DFT results

adsorbate-free α-Al$_{2}$O$_{3}$(0001), reaction AlCl3(N2H4)* + N2H4(g) → AlCl3(N2H4)2* at a top Al atom (originally bonded to 3 O), 1.37 nm² slab cell
functional: ωB97M-V//r2SCAN+rVV10
remark: not checked against measurements; a state may be metastable
reaction energy ΔE for taking up the ligand: -2.20 eV

GaF$_{3}$(01-12) with a single GaF$_{3}$ unit added, reaction Ga* + F* + HBr(g) → GaBr* + HF(g) at the added Ga atom (originally bonded to 6 F), 2.01 nm² slab cell
functional: HSE06-D3(BJ)//r2SCAN+rVV10
remark: not checked against measurements
reaction energy ΔE for taking up the ligand: -0.57 eV

HfOF$_{2}$ (amorphous), reaction Hf* + F* + C2H6(g) → Hf(C2H5)* + HF(g) at a top Hf atom (originally bonded to 6 F), 1.39 nm² slab cell
functional: HSE06-D3(BJ)//r2SCAN+rVV10
remark: not checked against measurements; a state may be metastable; one site of one small amorphous model
reaction energy ΔE for taking up the ligand: 2.27 eV

HfF$_{4}$(100) with a single HfF$_{4}$ unit added, reaction Hf(OCH3)2* + F* + CH3OH(g) → Hf(OCH3)3* + HF(g) at the added Hf atom (originally bonded to 6 F), 1.52 nm² slab cell
functional: rev-vdW-DF2//r2SCAN+rVV10
remark: not checked against measurements
reaction energy ΔE for taking up the ligand: 0.02 eV